Calculated properties

At the r2SCAN + SOC + Boltzmann transport with a constant relaxation time level, calcium rhodium boride (Ca₃Rh₈B₆) (space group Fmmm, no. 69) (crystal structure from r²SCAN, cell edges a, b, c in order of increasing length) (remark: the same calculation in r2SCAN missed its lab check on Hall coefficients for a constant mean free path) shows an ordinary Hall coefficient R0 at 295 K in a weak field parallel to a (negative for electron-like carriers) of 6.77 ×10⁻¹⁰ m³/C, a 295 K ordinary Hall coeff. (low field, B along b, − for electrons, + for holes) of 1.40 ×10⁻¹⁰ m³/C, a low-field ordinary Hall coeff. (295 K, B ∥ c, n-type negative) of 3.45 ×10⁻¹⁰ m³/C and an orientation-averaged normal Hall coefficient at 295 K (low field, negative for n-type conduction) of 3.87 ×10⁻¹⁰ m³/C.